Calculated properties

Compound  Symmetry  System  Functional  Calculated band gap [eV]
cubic CsRbTeI6  F-43m  -  rSCAN  1.41
monoclinic HfSi3O8  P2/m  -  GGA-PBEsol  1.76
orthorhombic GaAlB2N4  Pmm2  -  HSE06@PBE  3.81
Nb3CN2  P-3m1  +2.4% biaxial strain in the (0001) plane, other dimensions held  GGA-PBEsol  0.00